Calculated properties

r2SCAN+rVV10//rev-vdW-DF2 predicts that the dissociation step Mo(NH₃)(PF₃)₃(ad) → Mo(PF₃)₃(ad) + NH₃(ad) on β-Mo₂N(001) with mixed Mo/N termination (remark: this method puts whole depositions too far uphill; the program warned about an electronic state) has a ΔE_r (each adsorbed species calculated separately) of -0.39 eV. optB88-vdW//rev-vdW-DF2 predicts that the elementary reaction Ni(CH₃N(CH₃)CH₂CHN(CH₃)CH₃)Cl₂* → NiCl₂* + CH₃N(CH₃)CH₂CHN(CH₃)CH₃* on the Al termination of NiAl(100) (remark: this method puts whole depositions too far uphill) has a ΔE_r (each adsorbed species calculated separately) of -0.28 eV. rev-vdW-DF2//r2SCAN+rVV10 predicts that the etch step (*Ge)GeF3 + HF(g) + NH3(g) → *GeH + GeF4(g) + NH3(g) (HF breaking the last Ge-Ge back bond, with NH3 as the proton's relay; once the site has reacted with 2 HF) on H-Ge(111) surface with each top Ge atom singly terminated (lateral cell size: 1.25 nm²) (remark: not checked against measurements; may include the relief of strain in an etched pit) has a reaction energy from separated reactants to separated products of 0.34 eV, a reaction energy before product desorption (relative to isolated reactants) of -0.09 eV and an energy required to desorb both gaseous products of 0.43 eV. rev-vdW-DF2//r2SCAN+rVV10 predicts that the ligand transfer F* + Sn(acac)2 → acac* + SnF(acac), which hands acac to a top Al atom (originally bonded to 6 F) on (011̄2) surface of α-AlF₃ at its hexacoordinate site (in-plane supercell area: 1.92 nm2) (remark: not checked against measurements; the product has a lower form) has a reaction energy from the separated reactants to the separated products of -0.87 eV and an energy to desorb the gaseous product of 2.42 eV. r2SCAN+rVV10//rev-vdW-DF2 gives the reaction HI* → H* + I* on Si-terminated tetragonal WSi2(112) precovered with 14.5 O per nm² (1.24 nm² cell) (remark: not checked against measurements; the surface itself rearranges; the layer rearranges into a lower form than its reference; the layer has a lower arrangement that the search missed; may include a further rebuilding of the surface) a ΔE_r (each adsorbed species calculated separately) of -0.96 eV. r2SCAN+rVV10 gives the reaction Si-H + HBr → Si-Br + H2 of one molecule with one Si-H bond in hydrogenated amorphous silicon carbide (SiC:H) with 42% H (modelled as Si40C44H60) (mean over 3 typical bonds) (remark: this method missed its lab check on reaction energies; the glass is a bond-switching model; at some sites it includes a lasting rearrangement of the glass) an overall reaction energy from the separated molecule and glass to the reacted glass and gaseous by-product (negative if exothermic) of -0.14 eV. optB88-vdW//rev-vdW-DF2 predicts that the reaction SiH* → H* + Si* on Si/Ti-terminated Ti5Si3(0001) (remark: not checked against measurements; the program warned about an electronic state) has a ΔE_r (each adsorbed species calculated separately) of -0.88 eV. RPBE//rev-vdW-DF2 predicts that the reaction H2* → 2 H* on Ni-terminated δ-Ni2Si(100) (axes b < a < c) precovered with 11.5 H per nm² (1.05 nm² cell) (remark: not checked against measurements) has a ΔE_r (each adsorbed species calculated separately) of 0.52 eV.